Simulation summary

- gaseous RhBr2⁻, triplet, anion of: rhodium dibromide: ωB97X-D3(BJ) zero-point energy correction 0.034 eV
- gaseous SnMe(NMe2), name: (dimethylamido)(methyl)tin: ωB97X-D3(BJ) zero-point energy correction 3.205 eV
- gaseous SnCl2(NCMe), name: (acetonitrile)dichlorotin: ωB97X-D3(BJ) zero-point energy correction 1.322 eV
- gaseous SCl3⁻, singlet, anion of: sulfur trichloride: ωB97X-D3(BJ) zero-point energy correction 0.094 eV
- gaseous AlH2(NEtMe2)⁻, singlet, anion of: (ethyldimethylamine)dihydridoaluminium: ωB97X-D3(BJ) zero-point energy correction 4.406 eV
- gaseous MoF(OH), name: fluoro(hydroxo)molybdenum: ωB97X-D3(BJ) zero-point energy correction 0.395 eV
- gaseous P(OEt)2⁺, singlet, cation of: diethoxophosphorus: ωB97X-D3(BJ) zero-point energy correction 3.920 eV
- gaseous CF3CH2CHF2, name: 1,1,1,3,3-pentafluoropropane: ωB97X-D3(BJ) zero-point energy correction 1.820 eV
- gaseous Zr(NMe2)(OH)⁻, doublet, anion of: (dimethylamido)(hydroxo)zirconium: ωB97X-D3(BJ) zero-point energy correction 2.518 eV
- gaseous MoSCl4⁻, doublet, anion of: tetrachlorosulfidomolybdenum: ωB97X-D3(BJ) zero-point energy correction 0.191 eV, min. harmonic vib. freq. 54 cm⁻¹, maximum harmonic vibrational wavenumber 625 cm⁻¹
- gaseous Zr(SiH3)4⁺, doublet, rearranged, cation of: tetrakis(silyl)zirconium: ωB97X-D3(BJ) zero-point energy correction 2.804 eV
- gaseous Ni(OAc)2, name: bis(acetato)nickel: ωB97X-D3(BJ) (remark: a ground state's spin is unsure) zero-point energy correction 2.832 eV